{"compound": "amorphous InGaZnO4 with a low mass density of 5.53 g cm⁻³", "system": "O atom (bonded to 3 In at 2.04 to 2.19 Å), quenched, defect-free, sample ID 3", "method": "r²SCAN", "remark": "such values missed their lab check; a learned potential made the glass", "¹⁷O C_Q [MHz]": 4.94, "EFG tensor asymmetry": 0.89}